## Al7As5Sb2 [R3m]
HSE results
computed max. energy gap near EF: 1.098 eV
computed E_gap (HOMO-LUMO): 1.098 eV

## MgCrGaS4 [Imma], Br substituting for S (next to 1 Cr, 2 Ga and 1 Mg), 1 in 16
HSEsol results
computed max. energy gap near EF: 0.871 eV
computed E_gap (HOMO-LUMO): 0.709 eV
largest local magnetic moment (spin contribution): 3.573 Bohr magnetons

## silver indium hafnium sulfide (AgInHfS₄) [No. 74]
HSE results
computed max. energy gap near EF: 1.591 eV
computed E_gap (HOMO-LUMO): 1.591 eV

## cesium lithium manganese oxide (Cs₂LiMnO₄) [No. 36], Re substituting for Mn (Re_{Mn}), 1 of 4 replaced
GW (G0W0@r²SCAN) results
computed max. energy gap near EF: 3.856 eV
computed E_gap (HOMO-LUMO): 3.856 eV